First-principles data

With DFT (r2SCAN), we obtain for the (001) surface of CoTaO4 (P-421m) (no spin) an E_surf of 1.67 J m⁻². With DFT (r2SCAN), we obtain for the (110) MnAl2CrN4 surface (I-4, #82) (remark: may be polar) an E_surf of 1.98 J m⁻². With Boltzmann equation in r²SCAN, we obtain for BaNiO3 (barium nickelate) (Pnma, #62) (temperature: 300) a directionally averaged lattice thermal conductivity κ_L at room temperature from the r2SCAN phonon BTE of 15.60 W/(m·K), a minimum over directions of the r2SCAN lattice thermal conductivity (LTC) at room temperature of 3.22 W/(m·K), a lattice thermal conductivity anisotropy κ_max/κ_min at room temperature (r2SCAN) of 12.5, a r2SCAN average phonon linewidth-to-frequency ratio at room temperature of 1.3 % and a fractional contribution of intermode tunnelling to κ_ph at room temperature from the phonon Boltzmann equation in r2SCAN of 3.20 %. With GW (G0W0 from r²SCAN), we obtain for CsLiBe2I3BrCl2 (P1) a theoretical energy gap of 6.71 eV. Calculations on InSnSb9 (R3m, #160) with r²SCAN+rVV10 yield a shear modulus of 25 GPa and a Young's modulus of 62 GPa. Calculations on vanadium dioxide(M1) (P2_1/c, #14) (temperature: 300) with Boltzmann equation in PET-OMat, on a structure that the potential relaxed and DFT didn't yield an average fractional linewidth Γ/ω at room temperature from the phonon BTE with an ML potential of 2.54 %, a relative coherence contribution to the lattice thermal conductivity at room temperature (BTE, machine-learned potential) of 3.66 %, a four-phonon scattering rate normalized to the total rate for heat-carrying phonons at room temperature (BTE with MLP force constants) of 5.9 % and a phonon mean free path at which the normalized cumulative κ_L reaches 0.5 (BTE with an MLFF, T = 300 K) of 15.6 nm. With r²SCAN+rVV10, we obtain for MgGa2Ge2 (P-3m1) a shear modulus of 14 GPa and a Young's modulus of 38 GPa. With Kwant, on bands from HSE06 with spin-orbit coupling, we obtain for ordered CdGe0.5Si0.5As2 (I-4, #82) (donors: 10, acceptors: 10, bias: 0.3) a J_tunnel at 0.3 V reverse bias of 6.5 log₁₀ of A/cm², a tunnelling resistance at zero bias of -6.7 log₁₀ of Ω cm² and a J_peak (forward tunnelling) of 5.6 log₁₀ of A/cm².